Simulation summary

thermal atomic layer deposition of WSi2 from WCl6 followed by SiH3CH3 on the Si-terminated (112) surface of tetragonal WSi2 (doses: 10 Pa for 2 s then 100 Pa for 10 s, with 5 s purges) was studied in a mean-field microkinetic model on RPBE//rev-vdW-DF2 (worse than guessing on published processes) (remark: this model missed its lab check; some by-products' volatility is assumed; saturation is unsure, as dense layers rebuild the surface; etching; that may be false, as this functional puts deposition too far uphill; etching may be this functional's error), where its net Si growth per cycle (400 °C) equals -4.1 atoms/nm² and its net W growth per cycle (400 °C) equals -2.0 atoms/nm².
the gas-phase dissociative ionization e⁻ + TiF4(thf) → TiF3(thf) + F⁺ + 2 e⁻ (thf: tetrahydrofuran) was studied in r2SCAN-D4//ωB97X-D3(BJ) (remark: not checked against measurements), where its thermochemical threshold energy at 0 K equals 23.39 eV.
Within GGA-PBEsol, rock-salt Al0.75Sc0.25N doped with 33.3 at.% Ga (cation basis) (0 GPa, Al20Ga16Sc12N48 quasirandom supercell, single configuration) is found to have a lattice constant a of 4.226 Å.
the gas-phase dissociative electron attachment e⁻ + Mo(NMe2) → Mo + NMe2⁻ was studied in ωB97M-V//ωB97X-D3(BJ) (remark: not checked against measurements), where its thermochemical threshold energy at 0 K equals 1.71 eV.
Ta on a lattice site in c-elemental silicon (charge +1, atom: Si with 4 Si at 2.36 to 2.43 Å and 1 Ta at 3.16 Å, 3.2 Å from the defect) was studied in r2SCAN ΔSCF (remark: such values missed their lab check; one k-point can split like atoms by about 0.3 eV; the frozen core may make Si's shifts 10 to 20% too large), where its core-level Si 2p binding-energy shift (relative to the perfect crystal) equals 0.46 eV, its initial-state part of the Si 2p shift (relative to the perfect crystal) equals 0.53 eV and its final-state (screening) part of the Si 2p shift (relative to the perfect crystal) equals -0.07 eV.
Within RPBE-D3//r2SCAN+rVV10, Hf(NMe2)4 adsorbed on bare rutile SnO2(110) (molecularly adsorbed at 0.78 per nm²) (remark: not checked against measurements; the gap nearly closes, so it's sensitive to the cell and method; depends on the slab's thickness) is found to have an adsorption energy (negative if bound) of -3.30 eV.
the gas-phase reaction YCl2(NEt2) → YCl2 + NEt2 was studied in a collision-limit estimate on r2SCAN-D4//PBE0-D3(BJ) (remark: not checked against measurements), where its log10 of an upper bound on the high-pressure rate constant in s⁻¹ (200 °C) equals -19.4, its log10 of an upper bound on the high-pressure rate constant in s⁻¹ (300 °C) equals -12.7 and its log10 of an upper bound on the high-pressure rate constant in s⁻¹ (400 °C) equals -7.9.
the elementary step CoH(PF3)* → CoH* + PF3* on CoSi(100) with mixed Co/Si termination was studied in r2SCAN+rVV10//rev-vdW-DF2 (remark: this method puts whole depositions too far uphill; the energy of spin polarization is rev-vdW-DF2's; the slab's lower magnetic state isn't used), where its reaction energy (each species adsorbed separately) equals 0.05 eV.
Within r2SCAN+rVV10//rev-vdW-DF2, the reaction ScCp2Cl* + H* → ScCpCl* + CpH* on Al/Sc-terminated Al3Sc(111) (remark: this method puts whole depositions too far uphill) is found to have a reaction energy (each species adsorbed separately) of 0.06 eV.
The reaction O-H* + MoCl5 → O-MoCl4* + HCl at a full inhibitor layer of methanesulfonic acid (bound by MeSO3H + OH* → CH3SO3* + H2O; 3.4 per nm²) on a-SiO2 (4.1 OH/nm²) (surface cell area 1.45 nm², p = 10 Pa) was studied in transition-state theory on rev-vdW-DF2//r2SCAN+rVV10 (remark: not checked against measurements; a higher saddle may lie on the way; one patch of a glass that a learned potential made; the slab has a lower form; with estimated vibrations), where its log10 of the net rate per site in s⁻¹, ignoring competing reactions (250 °C) equals -20.8, its log10 of the net rate per site in s⁻¹, ignoring competing reactions (400 °C) equals -16.3 and its log10 of the net rate per site in s⁻¹, ignoring competing reactions (550 °C) equals -13.4.
Within rev-vdW-DF2, an AbC AcB-stacked antiparallel heterobilayer of HfS2 on ZrS2 (anion positions in capital letters, lowest plane first, strained to remove the lattice mismatch) (remark: not checked against measurements) is found to have an electrostatic potential step (vacuum above minus below) of 70.5 mV, an interlayer shear mode of rigid layers of 15.4 cm-1 and an interlayer breathing mode of rigid layers of 36.0 cm-1.
Within ωB97M-V//ωB97X-D3(BJ), the gas-phase reaction CH3C(O)OH + Si(O)(OSiH3)3 → CH2C(O)OH + Si(OH)(OSiH3)3 (second reactant: a molecular model of a non-bridging oxygen, which is an Si-O radical; surface modeled: silica) is found to have a Eckart tunneling factor at the highest transition state (100 °C) of 1, a Eckart tunneling factor at the highest transition state (200 °C) of 1, a Eckart tunneling factor at the highest transition state (300 °C) of 1 and a Eckart tunneling factor at the highest transition state (400 °C) of 1.
An In atom (with a share of the trapped electrons; neighbours O at 2.17, 2.18 and 2.28 Å; nearest metal Zn at 2.75 Å; 3.66 Å from the defect) at interstitial H (charge -1; as a hydroxyl; nearest metals Zn at 2.5 Å, Zn at 2.5 Å, Zn at 2.6 Å, Ga at 2.7 Å and In at 2.8 Å) in amorphous multicomponent oxide with In, Ga and Zn cations in a mole ratio of 1:1:2 was studied in r²SCAN (remark: not checked against measurements; a learned potential made the glass; metals trap two of the electrons, and in HSE06 such forms are almost never as stable as charge +1; includes a lasting rearrangement of the glass; without the cell's charged background, about 0.2 eV higher per unit of positive charge; with the core hole its sign may differ), where its initial-state In 1s binding-energy shift (relative to its element's mean in the defect-free film) equals 0.48 eV and its initial-state In 1s binding-energy shift (relative to the same atom without the defect) equals 0.36 eV.
the reaction SiH4* → SiH3* + H* on Rh(111) precovered with 1.9 acac per nm² (1.57 nm² cell, acac: acetylacetonate) was studied in harmonic transition-state theory on optB88-vdW//rev-vdW-DF2 (remark: the same calculation in rev-vdW-DF2 missed its lab check on clean surfaces' barriers; any barrier to entering the layer is left out; the saddle is mainly another motion than the bond's breaking), where its log10 of the reaction probability per collision from the gas (300 °C, if the layer doesn't block it) equals -0.2.
An O atom (neighbours Ga at 1.89 Å (which has 4 O), Zn at 1.95 Å (4 O), In at 2.30 Å (6 O), In at 2.50 Å (5 O); 3.98 Å from the defect) at an O vacancy (charge +2; the missing O was bonded to 3 In and 1 Zn; nearest metals In at 2.1 Å, Zn at 2.2 Å, In at 2.4 Å, In at 2.9 Å and Ga at 3.0 Å) in amorphous InGaZnO4 was studied in LAK with a full core hole on r2SCAN geometries (remark: such values missed their lab check; a learned potential made the glass), where its shift of the onset of the O K-edge absorption (relative to the same atom without the defect) equals -0.73 eV and its shift of the centroid of the O K-edge absorption (relative to the same atom without the defect) equals -0.37 eV.
Within rev-vdW-DF2//r2SCAN+rVV10, the reaction MoCl5 → MoCl4* + Cl* at a full inhibitor layer of p-toluidine (bound by toluidine → C7H8N* + ½ H2; 2.0 per nm²), less one molecule per cell, on bare (110) face of tungsten (simulation cell cross-section 1.48 nm²) (remark: not checked against measurements; other bonds change too) is found to have a reaction energy (from the separated reactants to the adsorbed products) of -7.18 eV.
1/6[11-2](111) slip in zinc monoselenide (space group No. 216) (glide set, p = 2×10²⁰ cm⁻³) was studied in r²SCAN (remark: not checked against measurements), where its unstable stacking fault energy (relaxed only along the normal) equals 677 mJ/m², its fraction of the slip at the energy's maximum (relaxed only along the normal) equals 0.5, its greatest restoring stress (relaxed only along the normal) equals 9.75 GPa and its fault energy after the whole slip (relaxed only along the normal) equals 18.7 mJ/m².
Within PBE0-D3(BJ)//ωB97X-D3(BJ), the gas-phase dissociative electron attachment e⁻ + Hf(NHMe)(OMe)3 → Hf(OMe)3 + NHMe⁻ (remark: not checked against measurements) is found to have a thermochemical threshold energy at 0 K of 3.73 eV.
A vacancy–H defect pair (v_N–H_i) in β-trisilicon tetranitride (space group No. 176) (defect charge -2, N site with CN = 3, host d(N–Si) = 1.73–1.74 Å) was studied in r²SCAN, where its Bader charge of N (mean over 2 atoms 3.2 Å from the defect's centre) equals -2.34 e, its Bader charge of N (mean over 3 atoms 3.4 Å from the defect's centre) equals -2.31 e, its Bader charge of N (one atom 3.5 Å from the defect's centre) equals -2.32 e and its Bader charge of Si (mean over 2 atoms 3.5 Å from the defect's centre) equals 3.07 e.
Within r2SCAN+rVV10, the reaction MoO2Cl2 → MoO2Cl* + Cl* on a-HfO2 (6.7 OH/nm²) (simulation cell cross-section 1.19 nm²) (remark: one patch of a glass that a learned potential made; other bonds change too; the saddle may be that of another motion) is found to have a Bader charge of the reacting Hf atom at the transition state of 2.70 e, a Bader charge of the reacting O atom at the transition state of -1.09 e, a Bader charge of the reacting Mo atom at the transition state of 2.59 e and a Bader charge of the reacting Cl atom at the transition state of -0.74 e.
the gas-phase dissociation Ru(dmae)2⁺ → Ru(dmae)⁺ + dmae (dmae: 2-dimethylaminoethoxo) was studied in ωB97M-V//ωB97X-D3(BJ) (remark: not checked against measurements; a ground state's spin is unsure), where its dissociation energy at 0 K equals 4.93 eV.
The reaction [C4H9S]* + MoO2Cl2 → Cl* + [C4H9S]MoO2Cl at a full inhibitor layer of butanethiol (bound by BuSH → C4H9S* + ½ H2; 6.1 per nm²) on bare (111) face of copper (surface cell area 1.48 nm², p = 10 Pa) was studied in transition-state theory on optB88-vdW//r2SCAN+rVV10 (remark: not checked against measurements; a lower path may exist; from a constrained structure, not a true saddle; with estimated vibrations), where its Arrhenius activation energy of the reaction from the adsorbed state (400 °C) equals 2.31 eV, its log10 of the rate constant of the reaction from the adsorbed state in s⁻¹ (400 °C) equals -5.1 and its log10 of the reaction probability per collision (400 °C) equals -17.8.
Within ωB97M-V/C-PCM//B3LYP-D4, the aqueous-phase reaction H2O + Si(OH)(CH3)2(OSi(OH)3) → Si(OH)2(CH3)2 + Si(OH)4 (1 mol dm⁻³ in pure water, undissociated forms, no explicit solvent) (remark: checked against only a few measurements) is found to have a Gibbs energy of reaction at 25 °C of 3.8 kJ/mol.
Sr3In4Pb (space group No. 63) (r2SCAN-relaxed structure, a < b < c) was studied in r2SCAN + spin-orbit coupling, where its mean Fermi velocity equals 4.75 ×10⁵ m/s.